CuAg2NbS3Te (space group Cm), Cm order with 67% unlike pairs; PBEsol; volume 24.8 Å³ per atom
BaCu2SiSe4 (space group I222), +0.8% axial strain in the [100] direction; r²SCAN; computed band gap 0.93 eV; vs experiment: unstrained BaCu2SiSe4 (trigonal): band gap 2.62 eV (single crystal)
CrCo5 (space group Amm2); MACE-MPA-0 (machine-learned potential); elastic Debye temperature 502.1 K
Ba2TeSe2 (space group I4/mmm); MACE-MPA-0 (machine-learned potential) (remark: without LO-TO splitting); highest zone-center phonon 172 cm⁻¹
Ag3InSnBi (space group R3), +3% shear strain between [0001] and [1-100]; PBEsol; computed band gap 0.00 eV
FeRuGa (space group P1); MACE-MPA-0 (machine-learned potential); bulk modulus 169 GPa
VCrP8 (space group C2); HSE06 (remark: doubtful: it includes the strain energy of another functional's geometry); formation energy -0.29 eV per atom
Li3N (space group P6/mmm), +2% biaxial strain in the (0001) plane; AM05; computed band gap 1.00 eV; vs experiment: unstrained Li3N (P6/mmm): band gap 2.2 eV (300 K)
ZrAgAl (space group P-62m); PET-MAD-S 1.6 (machine-learned potential); formation energy -0.27 eV per atom
VSiCSn (space group Pmm2); r²SCAN; volume 18.1 Å³ per atom
InRhCo2C (space group P4/mmm); LDA (remark: doubtful: it includes the strain energy of another functional's geometry); formation energy -0.09 eV per atom
LaFe2Ge (space group P6_3/mmc); HSE06 (remark: doubtful: the cell isn't fully relaxed); elastic constant C13 30.26 GPa; elastic constant C33 98.34 GPa; elastic constant C44 24.45 GPa; largest spin moment on one atom 2.958 μB; Poisson's ratio (Hill average) 0.261; longitudinal speed of sound in a polycrystal 4.378 km/s
fcc Ar, (111)-plane biaxial strain: +1.6%; LDA; electron effective mass 0.51 electron masses; vs experiment: unstrained Ar (solid, Fm-3m): electron mass 0.5 m_e (from Wannier series of Xe impurity, impurity exciton spectra)
Co2PtAl3 (space group P4/mmm); SevenNet-l3i5 (machine-learned potential); bulk modulus 187 GPa
ordered PbS0.2Se0.8 (space group C2/m); r²SCAN; formation energy -0.68 eV per atom
V9MoW (space group Cm), external pressure of 3 GPa; r²SCAN; computed band gap 0.00 eV